{"compound": "a-Al0.8Si0.2O0.36N0.83 gate dielectric on InAlAs2", "method": "dielectric-dependent PBE0", "remark": "a learned potential made the glass; this method failed its lab check", "computed insulator band gap [eV]": 4.561}
{"compound": "a-Si0.6Al0.4N1.2 gate dielectric on Ga2AsSb", "method": "dielectric-dependent PBE0", "remark": "a learned potential made the glass; this method failed its lab check", "computed insulator band gap [eV]": 4.327}
{"compound": "a-Hf0.7Y0.3O1.85 gate dielectric on 4H-SiC", "method": "dielectric-dependent PBE0", "remark": "a learned potential made the glass", "computed insulator band gap [eV]": 6.188}
{"compound": "amorphous Si0.8Ta0.2O1.28N0.55 on GaN", "method": "dielectric-dependent PBE0", "remark": "a learned potential made the glass", "computed insulator band gap [eV]": 5.947}
{"compound": "a-Ba0.7Si0.3O1.3 gate dielectric on 4H-SiC", "method": "dielectric-dependent PBE0", "remark": "a learned potential made the glass", "computed insulator band gap [eV]": 5.482}
{"compound": "a-Al0.7Sc0.3O1.5 gate dielectric on GaN", "method": "dielectric-dependent PBE0", "remark": "a learned potential made the glass", "computed insulator band gap [eV]": 6.778}
{"compound": "a-Al0.6Si0.4O1.7 gate dielectric on InAlAs2", "method": "dielectric-dependent PBE0", "remark": "a learned potential made the glass; this method failed its lab check", "computed insulator band gap [eV]": 8.139}
{"compound": "a-Nb0.7Ga0.3O2.2 gate dielectric on GaN", "method": "dielectric-dependent PBE0", "remark": "a learned potential made the glass", "computed insulator band gap [eV]": 5.668}
{"compound": "a-Sc2O3 gate dielectric on Ge", "method": "dielectric-dependent PBE0", "remark": "a learned potential made the glass; this method failed its lab check", "computed insulator band gap [eV]": 5.777}
{"compound": "amorphous La0.6Al0.4O1.5 on Ge", "method": "dielectric-dependent PBE0", "remark": "a learned potential made the glass; this method failed its lab check", "computed insulator band gap [eV]": 5.968}
{"compound": "amorphous Hf0.5Sc0.5O1.5N0.17 on 4H-SiC", "method": "dielectric-dependent PBE0", "remark": "a learned potential made the glass", "computed insulator band gap [eV]": 5.056}
{"compound": "a-HfZnO3 gate dielectric on 4H-SiC", "method": "dielectric-dependent PBE0", "remark": "a learned potential made the glass", "computed insulator band gap [eV]": 5.010}
{"compound": "a-La0.9Lu0.1O0.91N0.39 gate dielectric on GaP", "method": "dielectric-dependent PBE0", "remark": "a learned potential made the glass; this method failed its lab check", "computed insulator band gap [eV]": 3.123}
{"compound": "amorphous Sr0.9Hf0.1O1.1 on Ge", "method": "dielectric-dependent PBE0", "remark": "a learned potential made the glass; this method failed its lab check", "computed insulator band gap [eV]": 4.348}
{"compound": "a-Be0.8Ti0.2O1.2 gate dielectric on 4H-SiC", "method": "dielectric-dependent PBE0", "remark": "a learned potential made the glass", "computed insulator band gap [eV]": 6.125}
{"compound": "amorphous B2O3 on GaN", "method": "dielectric-dependent PBE0", "remark": "a learned potential made the glass", "computed insulator band gap [eV]": 10.384}